Calculations on a Si vacancy with added 3 H near the interface of nitrided SiO2 on 4H-SiC(11-20) (distance 2.2 Å from interface 1 into 4H-SiC) with HSE (remark: one site in one model; shallow levels aren't counted) yield a trap charge state in equilibrium with EF at Ev of 4H-SiC of 1 e and a stable charge state at the CBM of 4H-SiC of -1 e.